At the r2SCAN+rVV10 level, Sr2AuAs (Amm2) shows a field gradient Vzz (Au) of 39.4 ×10²¹ V/m², a field gradient's asymmetry (Au) of 0.23, a quadrupole coupling size (Au) of 522 MHz and a highest NQR line (Au) of 263 MHz.
According to r2SCAN with HSE06 band edges, antisite calcium on the barium sublattice in Ba₂CaWO₆ (I4/m) (in the growth regime where the defect forms most readily) has a formation energy with Fermi level in mid gap of 0.82 eV.
According to r2SCAN, BaLaMn₂O₆ (P4/mmm) has a Curie temperature of 337 K, a mean field temperature of 400 K, a Curie Weiss temperature of 400 K, a magnon bandwidth of 96 meV, a spin wave stiffness of 353 meV Å² and an exchange stiffness of 8.3 pJ/m. Measurements on it find a Curie temperature of 335 K (A-site-ordered double perovskite, approximate).
According to r2SCAN+rVV10 with HSE06 band edges, N on Ge's site in Ba2GaGeN (P21/m) (in the growth that favours it most) (remark: further charges may be stable) has a formation energy with Fermi level in mid gap of 1.14 eV.